Simulation summary

When Sc6AlIn3N10 in Amm2, no. 38 is calculated with mBJ, the electron band mass is 0.44 m0.